Calculated properties

| Crystal | System | Functional | Remark | Reaction energy between isolated reactants and isolated products [eV] |
|---|---|---|---|---|
| amorphous TiO2 with 4.1 OH per nm² | reaction Ru(PhEt)(Et-chd) → Ru(PhEt)* + Et-chd (Ru(PhEt)(Et-chd) = (1-ethyl-1,4-cyclohexadiene)(ethylbenzene)ruthenium), 1.46 nm² cell | optB88-vdW//r²SCAN+rVV10 | not checked against measurements; its electronic state is in doubt; may be too low, as electrons probably enter the slab's coarsely sampled conduction band; one patch of a glass that a learned potential made | 0.56 |